bare Cu(111) surface, reaction [C5HF6O2]* + Ru(EtCp)2 → EtCp* + [C5HF6O2]Ru(EtCp)* (Ru(EtCp)2 = bis(ethylcyclopentadienyl)ruthenium) at a full inhibitor layer of hexafluoroacetylacetone (enol) (bound by Hhfac → C5HO2F6* + ½ H2; 2.7 per nm²), 1.48 nm² surface unit cell, gas-phase pressure of 10 Pa / transition-state theory on r2SCAN+rVV10 (remark: not checked against measurements; from a constrained structure, not a true saddle; with estimated vibrations) / log10 of the pre-exponential factor for the reaction from the adsorbed state in s⁻¹ at 250 °C: 13.9 / common logarithm of the forward reaction rate coefficient (per second, from the adsorbed state) at 250 °C: -24.9